Calculated properties

formula & space group & system & method & remark & result \\
\hline
a-InZnO (In:Zn = 5:1) & - & O atom (neighbours In at 2.08 Å (which has 4 O), In at 2.10 Å (5 O), In at 2.17 Å (6 O); 2.49 Å from the defect) at interstitial H (charge -1; as H on metal; nearest metals In at 1.8 Å, In at 1.9 Å, In at 2.1 Å, Zn at 3.1 Å and In at 3.4 Å) & LAK ΔSCF on r²SCAN geometries & not checked against measurements; a learned potential made the glass; the structure isn't a minimum in HSE06; usually not the lowest form at this charge; without the cell's charged background, about 0.2 eV higher per unit of positive charge & core-level O 1s binding-energy shift (relative to its element's mean in the defect-free film) -0.62 eV \\
C-type Y$_2$O$_3$ & - & Ge-on-Y substitution complexed with the O self-interstitial, charge 0, spin 1/2, on the Y site with 6 O at a mean 2.28 Å, about C1 symmetry, nucleus: O with 1 Ge at 1.81 Å and 3 Y at 2.33 to 2.44 Å, 4.92 Å from the atom with the most spin & r²SCAN on HSE06 geometries & this charge is never the stable one & quadrupole coupling eQVzz/h of ¹⁷O -4.67 MHz; net spin on the atom (in its Voronoi cell) 0.018 electrons \\
Ta4N3 & I4/mmm & Ge on Ta's site, vacancy-ordered rock-salt structure, the lowest of the inequivalent sites & optB86b-vdW on r²SCAN geometries & not checked against measurements & solution energy (against bulk Ge and bulk Ta) 2.42 eV \\
wurtzite AlN & P63mc & Ge on Al's site next to S on N's site, charge +1, spin 1/2, about Cs symmetry, nucleus: Al with 4 N at 1.88 to 1.92 Å, 2.67 Å from the atom with the most spin, mean of 2 alike & r²SCAN on HSE06 geometries & this charge is never the stable one; the isotropic part lacks core polarization & isotropic ²⁷Al hyperfine coupling a -14.5 MHz; axial ²⁷Al hyperfine coupling b (A∥ = a + 2b) 2.75 MHz \\
Ru(0001), with a quarter layer of O in hcp hollows (2×2) & - & band of the rock of CH2 bonded to C and Zn (mixed with the rock of CH3 bonded to C; one mode per cell) at the reacting site after the step ZnEt2 → ZnEt* + Et*, 1.0 nm² cell & DFT (PBEsol) & not checked against measurements; the product may have lower forms & infrared intensity (per cell, field normal to the surface) 0.2 km/mol \\
hexagonal NbN & P-6m2, #187 & V_N–C complex, C coordinated by 6 Nb and 2 N, vacancy formation energy included, C referenced to diamond and removed N to elemental N & PBEsol on rescaled r²SCAN geometries & not checked against measurements & solution energy (without zero-point energy) 1.83 eV \\
gas-phase dissociative electron attachment e⁻ + Hf(SiH3)(NMe2)3 → Hf(NMe2)3 + SiH3⁻ & - & - & r²SCAN-D4//ωB97X-D3(BJ) & not checked against measurements & thermochemical threshold energy at 0 K 1.67 eV \\
clean (110) surface of molybdenum & - & band of the umbrella of CH3 bonded to C (mixed with the C-C stretch of CH2 bonded to C and Ru; scissor of CH2 bonded to C and Ru; the lower in wavenumber of 2 such; one mode per cell) at the reacting site after the step Ru(dmbd)(CO)3 → Ru(dmbd)(CO)2* + CO* (dmbd = 2,3-dimethylbutadiene), in-plane cell area of 1.1 nm² & r²SCAN+rVV10 & such values missed their lab check in r2SCAN+rVV10; the product may have lower forms & harmonic wavenumber 1353 cm-1; harmonic wavenumber with D in place of H 1040 cm-1 \\
the reaction Rh(MeCp)* → Rh* + (MeCp)* on Rh(100) & - & - & harmonic transition-state theory on RPBE//rev-vdW-DF2 & - & log10 of the backward rate constant in s⁻¹ (300 °C, per site at unit coverages) 8.5 \\
BAs (F-43m) with Sn replacing 1.56% of the B atoms (5.7×10²⁰ cm⁻³) & - & periodic dopants in charge state q = 0, undoped lattice parameters from r2SCAN, w/o SOC & LAK on r²SCAN geometries & the same calculation in HSE06 missed its lab check & calculated change in the band gap on doping (between the host-like band edges) -0.066 eV \\
Sc(OH)$_2$(H$_2$O)-OSc(OH)$_2$(H$_2$O) (Sc$_2$O$_3$ cluster model) + HF + H$_3$O⁺ at TS1 of aqueous Sc-O bond cleavage & - & 3 further explicit waters, etchant at 1 mol/L, its parts already together, a path on which the metal first binds the new group; at this point: Sc-F forms & ωB97M-V/SMD//B3LYP-D4 & - & Sc-F Wiberg bond order (forming bond) 0.07 \\
Mg diffusion along the coincidence interface of Ir(111) with O-terminated α-quartz SiO2(0001) & - & matched at 13:4 surface cells, rotated by 13.9°, SiO2 strained by -0.4% and -0.4% & RPBE & the same calculation in r2SCAN missed its lab check; an idealized interface & energy of the substitutional Mg above the most stable state of Mg there 0.11 eV; energy of the pair of substitutional Mg and a vacancy on Ir sites above the most stable state of Mg there 0.00 eV \\
the aqueous oxidation of the Si-C bond of SiF3-CH2SiH3 (a cluster model of SiC or SiCO) by H2O2 & - & 3 further explicit waters, etchant at 1 mol/L, multistep oxidation & ωB97M-V/SMD//B3LYP-D4 & this method missed its lab check; the change with temperature is unreliable; probably too high, as this functional overestimates saddles with a long O-O bond & Gibbs energy barrier at 80 °C (largest rise from the reactants or any minimum reached first) 142.9 kJ/mol; log10 of the Eyring rate per bond in s⁻¹ (80 °C, 1 mol/L of etchant) -8.3 \\
orthorhombic Si$_2$CN$_4$ & Aea2, #41 & Ru-on-Si substitution, chemical potentials referenced to the elemental phases & hybrid DFT (HSE06) & a hybrid suits this metal reservoir poorly; not checked against measurements & formation energy with Fermi level at valence band top (charge -3) 18.53 eV \\
dimer-reconstructed Ge(100)-(2×1) surface with each dimer atom capped by one H & - & etch step (*Ge)2GeI2 + I(g) → (*Ge)GeI3 + *Ge• (I• breaking the Ge-Ge back bond; once the site has reacted with 1 HI), surface area of 1.28 nm² per cell & r²SCAN+rVV10 & a structure isn't fully relaxed; its electronic state is in doubt; the saddle may be that of another motion; without the halogen atom's spin-orbit coupling & zero-point correction to the transition-state energy (relative to the separated reactants) 0.00 eV \\
a-HfO$_2$ on a-In$_2$O$_3$ & - & O vacancy with added 2 F (charge 0; 5.5 Å into the amorphous In2O3 from the interface; nearest its centre are In at 1.3 Å, F at 1.4 Å and O at 2.1 Å) in a stack & PBEsol on HSE06 geometries & atoms' shifts narrowly missed their lab check; one small model of the interface; includes a wider rearrangement of the stack & initial-state In 3d binding-energy shift caused by the defect (one atom 4.1 Å from the defect's centre) 0.10 eV; initial-state O 1s binding-energy shift caused by the defect (one atom 4.2 Å from the defect's centre) 0.08 eV; initial-state O 1s binding-energy shift caused by the defect (one atom 4.3 Å from the defect's centre) -0.22 eV; initial-state O 1s binding-energy shift caused by the defect (one atom 4.4 Å from the defect's centre) 0.01 eV; initial-state In 3d binding-energy shift caused by the defect (one atom 4.6 Å from the defect's centre) 0.06 eV; initial-state O 1s binding-energy shift caused by the defect (one atom 5.1 Å from the defect's centre) -0.03 eV \\
clean (-111) face of ZrO$_2$ in the monoclinic phase & - & O atom (in C9H21O3Ti; bonded to C and Ti) of reacted Ti(OiPr)4 (split into C9H21O3Ti (on O and Zr) and C3H7O (on Zr)), coverage = 0.56/nm2 & HSE06 ΔSCF on r²SCAN+rVV10 geometries & its lab check passed, but had no case like this; other products may be lower & core-level O 1s binding energy (from the vacuum level of the adsorbate-free surface, calibrated to one measured line) 536.48 eV; core-level O 1s binding-energy shift (relative to the substrate's own line) 1.30 eV \\
amorphous Ta$_2$O$_5$ with an areal OH density of 4.7 groups/nm² & - & reaction O-H* + O-AlMeCl* → (O)2AlCl* + CH4 (later ligand exchange; following O-H* + AlMe2Cl → O-AlMeCl* + CH4; the grafted Al is bonded to one O and two OH of the surface), A = 1.27 nm² per surface cell & ωB97M-V//r²SCAN+rVV10 & r2SCAN+rVV10 missed its lab check on barriers; one patch of a glass that a learned potential made & activation barrier 0.93 eV; reverse barrier (from the adsorbed products) 1.32 eV \\
the aqueous cleavage of the Si-C bond of Si(OSiH3)(OH)2-CH3 (a cluster model of a low-k organosilicate) by two HF & - & 3 further explicit waters, etchant at 1 mol/L, its parts already together, an alternative to the lowest path found, associative path & ωB97M-V/SMD//B3LYP-D4 & this method missed its lab check & Gibbs energy barrier at 25 °C (largest rise from the reactants or any minimum reached first) 173.5 kJ/mol \\
reaction H2* → 2 H* on Si-terminated PtSi(011) (axes b < a < c) precovered with 11.4 F per nm² & - & in-plane cell area 1.58 nm² & optB88-vdW//rev-vdW-DF2 & the same calculation in rev-vdW-DF2 missed its lab check on clean surfaces' barriers; the surface itself rearranges; the layer rearranges into a lower form than its reference; an adsorbed state may be short-lived; the layer has a lower arrangement that the search missed; counts from the reactant's rearranged layer; the search may have missed a lower arrangement of the layer; may include a further rebuilding of the surface; the layer is metastable & activation barrier from the adsorbed reactant 1.56 eV \\
amorphous In-Ga oxide (In:Ga = 1:5) & - & O atom (neighbours Ga at 1.81 Å (which has 4 O), Ga at 1.85 Å (4 O), Ga at 1.97 Å (5 O)), defect-free, quenched sample 1, 1 eV broadening, energy scale calibrated to ZnO's measured peak & LAK with a full core hole on r²SCAN geometries & such values missed their lab check; a learned potential made the glass & onset of the O K-edge absorption (where the cross-section reaches 0.25 Mb) 532.98 eV; centroid of the O K-edge absorption (over 528 to 548 eV) 538.71 eV; peak energy of the O K-edge absorption (1st of 2 peaks) 535.0 eV; peak energy of the O K-edge absorption (2nd of 2 peaks) 545.0 eV \\
F at the Al Σ3 (111)[1-10] symmetric tilt GB (fcc) & - & lowest-energy site, one solute atom per 0.83 nm² & DFT (r2SCAN) & - & shortest F-Al distance from the solute 1.94 Å; Bader charge of the F solute -1.08 e; Voronoi volume of the F solute 15.0 Å³ \\
amorphous mixed oxide of indium, gallium and zinc in the atomic proportions 1:3:2 & - & Ga atom (bonded to 4 O; 2.86 Å from the defect) at an O vacancy holding one H (charge +1; as H on metal; the missing O was bonded to 2 Ga and 1 Zn; nearest metals Ga at 1.8 Å, Ga at 1.9 Å, Zn at 2.2 Å, Ga at 2.9 Å and Zn at 3.4 Å) & DFT (r2SCAN) & not checked against measurements; a learned potential made the glass; without the cell's charged background, about 0.2 eV higher per unit of positive charge; with the core hole its sign may differ & initial-state Ga 1s binding-energy shift (relative to its element's mean in the defect-free film) 0.06 eV; initial-state Ga 1s binding-energy shift (relative to the same atom without the defect) 0.14 eV \\
the reaction Sc(Cp)* → Sc(cyclo[CCHCHCHCH])* + H* on Al/Sc-terminated Al3Sc(111) precovered with 6.9 Sc per nm² & - & 1.16 nm² cell & r²SCAN+rVV10//rev-vdW-DF2 & the same calculation in rev-vdW-DF2 missed its lab check on clean surfaces' barriers; may include the slab's own magnetism; the program warned about an electronic state & activation barrier from the adsorbed reactant 0.49 eV; reverse activation barrier from the separately adsorbed products 1.41 eV \\